DFT results

According to TASK, interstitial H near the interface of nitrided SiO2 on 4H-SiC(11-20) (5.3 Å into the 4H-SiC from interface 2, bonded to 1 C + 1 Si at charge +1, bonded to 4 Si at charge -1) (remark: one site in one model; shallow levels aren't counted; its depth differs with its charge) has a stable charge with the Fermi level at the VBM of 4H-SiC of 1 e and a stable charge with the Fermi level at the CBM of 4H-SiC of -1 e.